Simulation summary

| Formula | Symmetry | System | Theory | Remark | Result |
|---|---|---|---|---|---|
| Fe4CoNi2 | Fmm2 | +2% biaxial strain in the (001) plane | PBEsol | - | first-shell Co bond distance (max.) 2.468 angstrom; lattice strain Δd/d0 of the (001) planes -1.574 % |
| Al8Pt4IrCo | #12 | biaxially strained by -1.6% in the (010) plane | r2SCAN | - | first-shell Co bond distance (max.) 2.938 angstrom; lattice strain Δd/d0 of the (010) planes 1.189 % |
| Tl6Co5Mn | #65 | biaxially strained by -1% in the (001) plane | PBEsol | - | first-shell Co bond distance (max.) 3.251 angstrom; lattice strain Δd/d0 of the (001) planes 1.270 % |
| In3Pd4Co | #10 | biaxially strained by -0.8% in the (001) plane | PBEsol | - | first-shell Co bond distance (max.) 2.931 angstrom; lattice strain Δd/d0 of the (001) planes 1.145 % |
| IrCo5Ag2 | Amm2 | - | PBEsol | - | first-shell Co bond distance (max.) 2.720 angstrom |
| NbIrCo2 | Amm2 | - | r2SCAN | - | first-shell Co bond distance (max.) 2.824 angstrom |
| CoHfSi | #62 | - | r2SCAN | - | first-shell Co bond distance (max.) 2.448 angstrom |
| Ag3Co3W2 | #38 | - | r2SCAN | - | first-shell Co bond distance (max.) 2.919 angstrom |
| Ir4CoY | #65 | under 2.5 GPa | r2SCAN | - | first-shell Co bond distance (max.) 2.544 angstrom; volumetric strain -1.041 % |
| Ni5CoFe4Mn2 | #25 | - | PBEsol | - | first-shell Co bond distance (max.) 2.482 angstrom |
| HfCoGa2 | Cmcm | +1% biaxial strain in the (100) plane | r2SCAN | - | first-shell Co bond distance (max.) 2.858 angstrom; lattice strain Δd/d0 of the (100) planes -0.939 % |
| Ag2CoLa4 | #12 | under 6 GPa | PBEsol | - | first-shell Co bond distance (max.) 2.514 angstrom; volumetric strain -13.23 % |
| CoGe2 | #64 | biaxially strained by +4.5% in the (100) plane | r2SCAN | - | first-shell Co bond distance (max.) 2.530 angstrom; lattice strain Δd/d0 of the (100) planes -3.182 % |
| Fe5Pt6Co | #65 | under 10 GPa | PBEsol | - | first-shell Co bond distance (max.) 2.623 angstrom; volumetric strain -3.712 % |
| Pt3Co3ReMn2V3 | #2 | biaxially strained by -1.5% in the (100) plane | PBEsol | doubtful | first-shell Co bond distance (max.) 2.649 angstrom; lattice strain Δd/d0 of the (100) planes 0.964 % |
| Ni3CoSi8 | #65 | biaxially strained by +0.75% in the (010) plane | r2SCAN | - | first-shell Co bond distance (max.) 2.304 angstrom; lattice strain Δd/d0 of the (010) planes -0.863 % |